Task: estimate the HSE06 result for Zr<sub>3</sub>Pb<sub>4</sub>O<sub>10</sub> (I4/mmm, no. 139).
Answer: theoretical density 8.310 g/cm^3, mean NN distance 2.209 Å, cell length a 4.149 Å, cell length c 29.31 Å and avg. 1NN shell distance (Pb site) 2.884 Å

Q: What does r²SCAN give for K2SnF6 (P-3m1)?
A: The theoretical density is 3.779 g/cm^3, the mean NN distance is 2.151 Å, the cell length a is 5.859 Å, the cell length c is 4.596 Å and the mean Sn-site bond distance (CN = 6) is 1.981 Å.

Task: estimate the r²SCAN result for Ba2Pd4AuP3 (P-4m2).
Answer: theoretical density 8.211 g/cm^3, mean NN distance 2.660 Å, cell length a 4.469 Å, cell length c 10.03 Å and avg. 1NN shell distance (P site) 2.543 Å

Task: estimate the r2SCAN+D3(BJ) result for Ge<sub>2</sub>SnSSe<sub>5</sub> (Cm, no. 8).
Answer: theoretical density 5.404 g/cm^3, mean NN distance 2.519 Å, cell length a 6.318 Å, b-axis length 10.91 Å, cell length c 6.159 Å and lattice angle β of the conventional cell 90.68 degrees

Q: What does HSE06 give for Mg<sub>3</sub>Se<sub>2</sub>Te (P3m1, no. 156)?
A: The theoretical density is 3.471 g/cm^3, the mean NN distance is 2.606 Å, the cell length a is 4.319 Å, the cell length c is 10.61 Å and the mean Mg-site bond distance (CN = 4) is 2.651 Å.

Task: estimate the r²SCAN result for InGeTe<sub>2</sub> (P4/mmm, no. 123).
Answer: theoretical density 6.457 g/cm^3 and mean NN distance 3.042 Å

Task: estimate the r²SCAN result for SnAl<sub>2</sub>Te (I-42d, no. 122).
Answer: theoretical density 4.114 g/cm^3, mean NN distance 2.671 Å, cell length a 6.220 Å, cell length c 12.53 Å and mean Te-site bond distance (CN = 4) 2.761 Å

Task: estimate the r²SCAN result for Al<sub>5</sub>Cu<sub>2</sub>Ti (I4/mmm, no. 139).
Answer: theoretical density 4.515 g/cm^3, mean NN distance 2.594 Å, cell length a 3.970 Å, cell length c 14.46 Å and mean Cu-site bond distance (CN = 12) 2.640 Å